RPBE run on a single Mo adatom on Ru(0001) with Zn in a quarter of its top layer (remark: not checked against measurements; the added element's arrangement is assumed) finished: adatom migration barrier for hopping in the most favourable direction = 1.610 eV
PBEsol run on Co adatom on Ti(0001) (remark: the same calculation in r2SCAN+rVV10 missed its lab check on barriers; the program warned about an electronic state; functionals disagree on its spin) finished: adatom migration barrier for hopping in the most favourable direction = 0.277 eV